First-principles data

When HfO2:Y,Sc (antipolar Pbca, Y = 6.25% of cations, Sc = 6.25% of cations, compensating V_O = 3.12% of O sites) (zero pressure, one Hf28Y2Sc2O62 SQS) is calculated with r2SCAN meta-GGA (remark: not checked against measurements), the shortest axis of the pseudocubic unit cell is 5.037 Å, the middle pseudocubic lattice parameter is 5.106 Å and the longest pseudocubic axis is 5.233 Å. When Al at the Σ5 (310)[001] symmetric tilt grain boundary in fcc Cu (one solute atom per 0.81 nm²) is calculated with RPBE (remark: only its sign in r2SCAN was checked against measurements), the Rice-Wang ΔW_sep per solute, most favorable free-surface site on either side of the fracture (< 0 embrittling) is 0.14 eV. We ran HSE06 ΔSCF on r²SCAN+rVV10 geometries on an O atom (in C2HF3O2; bonded to H and C) of reacted CF3COOH (inserted into a surface Si-Si bond) on OH- and H-passivated Si(100)-2×1 (one of each per dimer, OH lining one side of the row and H the other) (0.85 nm⁻² coverage) (remark: other products may be lower) and found that its O 1s BE (vs. E_vac of the adsorbate-free surface, one-point calibration to experiment) is 537.74 eV. When an In atom (bonded to 4 O; to 5 O without the defect; 2.43 Å from the defect) at an O vacancy (charge +2; the missing O was bonded to 2 In, 1 Ga and 1 Zn; nearest metals Ga at 2.1 Å, In at 2.4 Å, In at 2.5 Å, Zn at 2.7 Å and In at 3.0 Å) in amorphous InGaZnO_x (In/Ga/Zn molar ratio 4/2/3) is calculated with HSE06 on r²SCAN geometries (remark: such values missed their lab check, which had only other elements; a learned potential made the glass), the ¹¹⁵In quadrupole coupling C_Q (eQV_zz/h) is -184 MHz.